{"compound": "LaRhPF", "space_group": "P4/nmm", "system": "(100) surface, 5.8 Å film", "method": "PBEsol+DMFT", "largest persistent d-electron local moment in the paramagnet [μB]": 0.053, "maximum equal-time d-shell moment [μB]": 1.194, "quasiparticle mass enhancement": 1.026}
{"compound": "Ni4ZnO5", "system": "(001) film, about 7 Å thick ({110} on the underlying cubic axes)", "method": "PBEsol+DMFT", "remark": "not the ground state", "largest persistent d-electron local moment in the paramagnet [μB]": 1.909, "maximum equal-time d-shell moment [μB]": 1.934}
{"compound": "C15 V2Ta", "space_group": "No. 227", "method": "PBEsol+DMFT", "largest persistent d-electron local moment in the paramagnet [μB]": 0.225, "maximum equal-time d-shell moment [μB]": 1.869}
{"compound": "Al2Ir2FeMnHf2", "space_group": "No. 115", "system": "In dopant on an Ir site (In_{Ir}) (site 1 of 2), 1 in 8", "method": "PBEsol+DMFT", "largest persistent d-electron local moment in the paramagnet [μB]": 1.244, "maximum equal-time d-shell moment [μB]": 2.152}